First-principles data

1. Ir1 Sr3 Zn2 (space group Pnma, orthorhombic): r2SCAN meta-GGA plasma energy 1.91 eV, Fermi-surface rms average of vF 2.59 ×10⁵ m/s, ρ·λ 37.9 ×10⁻¹⁶ Ω m², smallest principal plasma frequency 1.56 eV, largest principal value of ωp 2.46 eV, figure of merit ρλ along the optimal transport axis 24.8 ×10⁻¹⁶ Ω m²
2. Fe1 Ir4 P3 Y2 (space group P-4m2, tetragonal): r2SCAN meta-GGA plasma energy 2.34 eV, Fermi-surface rms average of vF 3.98 ×10⁵ m/s, ρ·λ 38.5 ×10⁻¹⁶ Ω m², smallest principal plasma frequency 0.69 eV, largest principal value of ωp 2.82 eV, figure of merit ρλ along the optimal transport axis 26.9 ×10⁻¹⁶ Ω m²
3. Au4 Ba1 Sn1 (space group C2/m, monoclinic): r2SCAN meta-GGA plasma energy 3.39 eV, Fermi-surface rms average of vF 5.21 ×10⁵ m/s, ρ·λ 24.1 ×10⁻¹⁶ Ω m², smallest principal plasma frequency 3.10 eV, largest principal value of ωp 3.65 eV, figure of merit ρλ along the optimal transport axis 21.3 ×10⁻¹⁶ Ω m²
4. La5 S6 Y1 (space group C2/m, monoclinic): r2SCAN meta-GGA plasma energy 5.18 eV, Fermi-surface rms average of vF 6.60 ×10⁵ m/s, ρ·λ 12.8 ×10⁻¹⁶ Ω m², smallest principal plasma frequency 5.10 eV, largest principal value of ωp 5.26 eV, figure of merit ρλ along the optimal transport axis 12.6 ×10⁻¹⁶ Ω m²
5. Ba1 Ga3 Ru2 (space group Cmcm, orthorhombic): r2SCAN meta-GGA plasma energy 2.83 eV, Fermi-surface rms average of vF 3.32 ×10⁵ m/s, ρ·λ 22.0 ×10⁻¹⁶ Ω m², smallest principal plasma frequency 2.64 eV, largest principal value of ωp 3.13 eV, figure of merit ρλ along the optimal transport axis 17.2 ×10⁻¹⁶ Ω m²
6. TiPdIn2 (space group P4/mmm): r2SCAN meta-GGA plasma energy 3.80 eV, Fermi-surface rms average of vF 4.91 ×10⁵ m/s, ρ·λ 17.6 ×10⁻¹⁶ Ω m², smallest principal plasma frequency 3.56 eV, largest principal value of ωp 4.24 eV, figure of merit ρλ along the optimal transport axis 17.2 ×10⁻¹⁶ Ω m²
7. Cu1 P2 Sc1 (space group Fmm2, orthorhombic): r2SCAN meta-GGA plasma energy 3.42 eV, Fermi-surface rms average of vF 6.62 ×10⁵ m/s, ρ·λ 30.9 ×10⁻¹⁶ Ω m², smallest principal plasma frequency 1.69 eV, largest principal value of ωp 5.05 eV, figure of merit ρλ along the optimal transport axis 16.2 ×10⁻¹⁶ Ω m²
8. Pd1 Sn1 Y2 (space group P21/m, monoclinic): r2SCAN meta-GGA plasma energy 1.77 eV, Fermi-surface rms average of vF 3.59 ×10⁵ m/s, ρ·λ 63.0 ×10⁻¹⁶ Ω m², smallest principal plasma frequency 0.99 eV, largest principal value of ωp 2.12 eV, figure of merit ρλ along the optimal transport axis 45.9 ×10⁻¹⁶ Ω m²